First-principles data

orthorhombic HgTl2Se2 [Pbam]; N12; bulk modulus: 12 GPa
rhombohedral Ni6Ti7 [R-3m]; SevenNet-l3i5 (machine-learned potential); bulk modulus: 161 GPa
Sr2SCl2 [C2/m]; r²SCAN+D3(BJ); bulk modulus: 22 GPa
Mn2GeSe4 [I-42m]; SevenNet-0 (machine-learned potential) (remark: not the ground state); bulk modulus: 26 GPa
Ti2CrAg [P4/mmm]; SOGGA; bulk modulus: 146 GPa
monoclinic InAlGa2P3As [Cm]; DFT-r2SCAN; bulk modulus: 79 GPa
orthorhombic InNiCoSb [Pmma]; DFT-PBEsol; bulk modulus: 126 GPa
tetragonal Sr4CaCdPNBi2 [P4mm]; DFT-r2SCAN; bulk modulus: 42 GPa
monoclinic AlGa3InSb5 [Cm]; DFT-PBEsol; bulk modulus: 50 GPa
tetragonal NiMoNb4 [P4/mmm]; DFT-PBEsol; bulk modulus: 204 GPa
BaLaAu2Sn2 [P-3m1]; PET-OMat-S (machine-learned potential); bulk modulus: 50 GPa
hexagonal Cu3Ti3Ta [P6mm]; DFT-PBEsol; bulk modulus: 155 GPa
monoclinic Zr5HfP2As2 [Cm]; PET-OMat-S (machine-learned potential); bulk modulus: 121 GPa
LiCdInTe2Se [P1]; DFT-HSE06; bulk modulus: 30 GPa
monoclinic GaAlInP2As [C2]; GFN1-xTB (tight binding); bulk modulus: 68 GPa
cubic CdO [Fm-3m]; DFT-PBEsol; bulk modulus: 146 GPa [measured: bulk modulus 148 GPa (halite, static compression)]
Ca4RhAu3 [R-3m]; DFT-PBEsol; bulk modulus: 61 GPa
tetragonal MoCs2OCl5 [I4mm]; MACE-MPA-0 (machine-learned potential); bulk modulus: 8 GPa
Cs4KH5 [R-3m]; DFT-PBEsol; bulk modulus: 11 GPa
TiNb2Si3Ge3 [C2]; DFT-r2SCAN; bulk modulus: 158 GPa
tetragonal Ni2FeNb [I4/mmm]; PET-OMat-S (machine-learned potential); bulk modulus: 159 GPa
monoclinic GaCdCuS3 [Cm]; DFT-PBEsol; bulk modulus: 76 GPa
Ca8PN4 [F-43m]; DFT-PBEsol; bulk modulus: 52 GPa
RuRhNiAl3 [P4mm]; DFT-HSE06; bulk modulus: 202 GPa